{"compound": "V6Mo2Mn(0 1 0) slab", "space_group": "C2/m", "system": "8.5 Å film", "method": "r2SCAN+rVV10", "surface energy [J/m2]": 3.12}